formula, space group, case, functional, remark, result
monoclinic HfO2, P21/c, "Y on Hf's site next to interstitial H, net spin 0 μB at charge 0 and 1 μB at charge -1", DD-r2SCAN, one charge is never the lowest (negative U); such values missed their lab check, "reorganization energy in charge state 0, from the optimized geometry of charge state -1 1.12 eV; Huang–Rhys factor S for relaxation in charge state 0 from the geometry of charge state -1 29; effective vibrational quantum ħΩ at charge 0 along the generalized coordinate Q between charge states 0 and -1 33 meV; effective vibrational quantum ħΩ at charge -1 along the generalized coordinate Q between charge states 0 and -1 31 meV"
4H-SiC, -, "point defect Zn_Si, at the h site of Si, total magnetic moment 3 μ_B for q = +1 and 2 μ_B for q = 0", r2SCAN, the spin is unsure; one charge would lose its carrier to a band; such values missed their lab check, "reorganization energy in charge state +1, from the optimized geometry of charge state 0 0.20 eV; Huang–Rhys factor S for relaxation in charge state +1 from the geometry of charge state 0 3.5; effective vibrational quantum ħΩ at charge +1 along the generalized coordinate Q between charge states +1 and 0 41 meV; reorganization energy in charge state 0, from the optimized geometry of charge state +1 0.23 eV; Huang–Rhys factor S for relaxation in charge state 0 from the geometry of charge state +1 3.6; effective vibrational quantum ħΩ at charge 0 along the generalized coordinate Q between charge states +1 and 0 50 meV"
α-Al2O3, R-3c, "N on O's site next to a vacancy of O, net spin 1 μB at charge +2 and 0 μB at charge +1, in a metastable form at charge +2", r2SCAN, such values missed their lab check, "reorganization energy in charge state +2, from the optimized geometry of charge state +1 1.31 eV; Huang–Rhys factor S for relaxation in charge state +2 from the geometry of charge state +1 19; effective vibrational quantum ħΩ at charge +2 along the generalized coordinate Q between charge states +2 and +1 58 meV; reorganization energy in charge state +1, from the optimized geometry of charge state +2 1.48 eV; Huang–Rhys factor S for relaxation in charge state +1 from the geometry of charge state +2 21; effective vibrational quantum ħΩ at charge +1 along the generalized coordinate Q between charge states +2 and +1 64 meV"